{"compound": "Sc2Se3 (scandium(III) selenide)", "space_group": "No. 62", "system": "(010) surface, 3.8 Å thick film", "method": "PW91", "CBM depth below vacuum [eV]": 4.06}
{"compound": "stishovite (SiO2)", "space_group": "P42/mnm", "system": "(001) surface, 12.1 Å film", "method": "HSE06@PBE", "CBM depth below vacuum [eV]": 3.77, "experimental value": "SiO2 (amorphous): electron affinity 0.9 eV (298 K)"}
{"compound": "ordered Cd0.5Hg0.5S (100) surface", "space_group": "No. 31", "system": "12.7 Å thick film", "method": "PBE+D3(BJ)", "CBM depth below vacuum [eV]": 4.59}
{"compound": "ordered Si0.5Ge0.25Sn0.25 (11-20) surface", "space_group": "No. 160", "system": "H-terminated 8.2 Å slab", "method": "HSE06", "CBM depth below vacuum [eV]": 3.13}
{"compound": "ordered InTe0.25Se0.25S0.5", "space_group": "No. 8", "system": "sheet, 2L", "method": "vdW-DF-cx", "remark": "doubtful", "CBM depth below vacuum [eV]": 4.25}
{"compound": "GeSb2S2Te2", "system": "S_Te^× (next to 3 Sb) in a sheet, 28-site supercell", "method": "HSE06@PBE", "remark": "doubtful", "CBM depth below vacuum [eV]": 5.01}
{"compound": "α-HGaO2", "space_group": "Pnma", "system": "(010) surface, 6.0 Å film", "method": "HSE06@PBE", "CBM depth below vacuum [eV]": 4.04}
{"compound": "SnPb2S3", "space_group": "I4/mmm", "system": "(110) surface, 8.9 Å film", "method": "HSE06@PBE", "CBM depth below vacuum [eV]": 3.37}
{"compound": "CuPt-type GaAs0.5Sb0.5 (11-20) surface", "system": "6.3 Å thick film", "method": "PBEsol", "CBM depth below vacuum [eV]": 4.67}
{"compound": "KAuS (100) surface", "space_group": "No. 63", "system": "9.4 Å thick film", "method": "PBEsol", "CBM depth below vacuum [eV]": 2.38}
{"compound": "HfSiO4", "space_group": "Cmmm", "system": "(010) surface, 6.6 Å film", "method": "PBEsol", "CBM depth below vacuum [eV]": 5.32}
{"compound": "Si (silicon)", "system": "(110) surface, H-terminated 9.6 Å slab", "method": "PBEsol", "CBM depth below vacuum [eV]": 3.73}
{"compound": "ZnSnSb2", "space_group": "I-42d", "system": "(110) surface, 8.9 Å film", "method": "PBEsol", "CBM depth below vacuum [eV]": 4.48}
{"compound": "CsRbSiBrI5 (010) surface", "space_group": "No. 44", "system": "15.9 Å thick film", "method": "PBEsol", "CBM depth below vacuum [eV]": 5.29}
{"compound": "Na2HF (110) surface", "space_group": "No. 123", "system": "9.4 Å thick film", "method": "PBEsol+D3(BJ)", "CBM depth below vacuum [eV]": 0.69}
{"compound": "ordered Cd0.5Zn0.5O (11-20) surface", "space_group": "No. 160", "system": "3.4 Å thick film", "method": "PBEsol+D3", "CBM depth below vacuum [eV]": 3.65}
{"compound": "ordered Cd0.8Zn0.2S0.6Se0.4 (100) surface", "space_group": "No. 44", "system": "4.1 Å thick film", "method": "PBEsol", "CBM depth below vacuum [eV]": 3.80}
{"compound": "wurtzite MgTe", "space_group": "P63mc", "system": "(11-20) surface, 6.8 Å film", "method": "PW91", "CBM depth below vacuum [eV]": 3.00}
{"compound": "ordered W0.5Mo0.5S2", "space_group": "No. 51", "system": "sheet, thickness 1 layer", "method": "PBE+D3(BJ)", "CBM depth below vacuum [eV]": 4.03}
{"compound": "beta-PtI2", "space_group": "P21/c", "system": "(010) surface, 12.8 Å film", "method": "HSE06@PBE", "CBM depth below vacuum [eV]": 5.02}
{"compound": "ordered GaTe0.5Se0.5", "space_group": "No. 156", "system": "sheet, 2L", "method": "PBE+D3(BJ)", "remark": "doubtful", "CBM depth below vacuum [eV]": 3.89}
{"compound": "ordered In0.5Ga0.5S", "space_group": "No. 164", "system": "sheet, thickness 1 layer", "method": "HSE06@PBE", "remark": "doubtful", "CBM depth below vacuum [eV]": 4.22}
{"compound": "MgCdZnO3 (11-20) surface", "space_group": "No. 156", "system": "6.7 Å thick film", "method": "PBE", "CBM depth below vacuum [eV]": 4.31}
{"compound": "CdS", "space_group": "P63/mmc", "system": "(10-10) surface, 6.6 Å film", "method": "r2SCAN", "CBM depth below vacuum [eV]": 4.66, "experimental value": "CdS (P63mc): electron affinity 4.5 eV (n-type)"}
{"compound": "LaCuOS (lanthanum copper oxysulfide)", "space_group": "No. 129", "system": "(100) surface, 7.9 Å thick film", "method": "r2SCAN", "CBM depth below vacuum [eV]": 2.10}
{"compound": "cubic dicalcium silicide (111) surface", "system": "4.1 Å thick film", "method": "PBEsol", "CBM depth below vacuum [eV]": 2.15}
{"compound": "GeSb2Te4 (GST124)", "space_group": "No. 160", "system": "sheet, thickness 1 layer", "method": "rev-vdW-DF2", "remark": "doubtful", "CBM depth below vacuum [eV]": 4.38}
{"compound": "rhombohedral indium(III) oxide (0001) surface", "system": "9.8 Å thick film", "method": "PBE0@PBE", "CBM depth below vacuum [eV]": 4.66, "experimental value": "In2O3 (Ia-3): electron affinity 4.5 eV"}
{"compound": "Sb3GaSe4Te2", "system": "sheet", "method": "LDA", "remark": "doubtful", "CBM depth below vacuum [eV]": 4.95}
{"compound": "2H-gallium(II) sulfide", "system": "sheet, 4L", "method": "LDA", "CBM depth below vacuum [eV]": 4.31}
{"compound": "Pb3Se2Te", "space_group": "P21/m", "system": "(010) surface, 4.4 Å film", "method": "PBEsol", "CBM depth below vacuum [eV]": 3.44}
{"compound": "orthorhombic Sb2Se3", "space_group": "Pnma", "system": "sheet, 2 layers", "method": "r2SCAN", "CBM depth below vacuum [eV]": 4.34, "experimental value": "Sb2Se3 (Pnma): electron affinity 4.15 eV"}